First-principles data

F on O's site (2.4 Å into the monoclinic HfO2(010) from the electrode's outer plane; nearest its centre are F at 0.0 Å, Hf at 2.1 Å and Hf at 2.3 Å) in a stack of Pt(111)/m-HfO2(010)/Pt(111) MIM stack was studied in PBEsol on r2SCAN geometries (remark: atoms' shifts narrowly missed their lab check; one small model of the interface), where its defect-induced initial-state ΔEB(Hf 4f) for one atom at a distance of 2.1 Å from the defect center equals 0.29 eV, its defect-induced initial-state ΔEB(Hf 4f) for one atom at a distance of 2.3 Å from the defect center equals 0.20 eV, its defect-induced initial-state ΔEB(O 1s) for one atom at a distance of 2.5 Å from the defect center equals 0.07 eV, its defect-induced initial-state ΔEB(O 1s) for one atom at a distance of 2.6 Å from the defect center equals 0.09 eV, its defect-induced initial-state ΔEB(Pt 4f) for one atom at a distance of 2.7 Å from the defect center equals -0.40 eV and its defect-induced initial-state ΔEB(O 1s) for one atom at a distance of 2.7 Å from the defect center equals 0.03 eV.
Within PBEsol on r2SCAN geometries, interstitial O (1.9 Å into the amorphous HfO2 from the electrode's outer plane; nearest its centre are O at 0.0 Å, Hf at 2.0 Å and Ti at 2.0 Å) in a stack of HfO2 (amorphous) contacted on both sides by TiN(001) (remark: atoms' shifts narrowly missed their lab check; one small model of the interface; the stack has a lower, rebuilt form; includes a wider rearrangement of the stack; atoms move off their sites) is found to have an initial-state contribution to the defect-induced Hf 4f binding-energy shift ΔEB of an individual atom 2.0 Å from the defect center (algebraically lower of 2 distinct shifts at that distance) of -0.21 eV, a defect-induced ΔEB(Hf 4f) (initial state, one atom 2.0 Å from the defect center, higher of 2 distinct values there) of 0.45 eV, a defect-induced initial-state ΔEB(Ti 2p) for one atom at a distance of 2.0 Å from the defect center of 0.09 eV, a defect-induced initial-state ΔEB(O 1s) for one atom at a distance of 2.6 Å from the defect center of -0.40 eV, a defect-induced initial-state ΔEB(O 1s) for one atom at a distance of 2.7 Å from the defect center of -0.64 eV and a mean defect-induced chemical shift of the nitrogen 1s binding energy (initial state, 2 atoms, lower-valued of 2 environments at 2.8 Å from the defect centre) of -0.14 eV.
Y on Hf's site (3.0 Å into the monoclinic HfO2(010) from the electrode's outer plane; nearest its centre are Y at 0.0 Å, O at 2.2 Å and O at 2.2 Å) in a stack of monoclinic HfO2(010) between Mo(110) electrodes with 5.6 more O per nm² was studied in PBEsol on r2SCAN geometries (remark: atoms' shifts narrowly missed their lab check; one small model of the interface; atoms move off their sites), where its defect-induced ΔEB(Hf 4f) (initial state, one atom 3.4 Å from the defect center, higher of 2 distinct values there) equals -0.03 eV, its initial-state contribution to the defect-induced Mo 3d binding-energy shift ΔEB of an individual atom 3.4 Å from the defect center (algebraically lower of 2 distinct shifts at that distance) equals -0.06 eV, its defect-induced ΔEB(Mo 3d) (initial state, one atom 3.4 Å from the defect center, higher of 2 distinct values there) equals 0.07 eV, its defect-induced initial-state ΔEB(O 1s) for one atom at a distance of 3.4 Å from the defect center equals 0.63 eV, its defect-induced Hf 4f core-level binding energy shift (initial-state approximation, single atom at 3.5 Å from the defect centre, 3rd highest in value of 3 groups there) equals -0.10 eV and its initial-state Hf 4f core-level shift (CLS) in binding energy due to the defect for a single atom at 3.5 Å from its centre (2nd highest in value of 3 inequivalent sites there) equals -0.02 eV.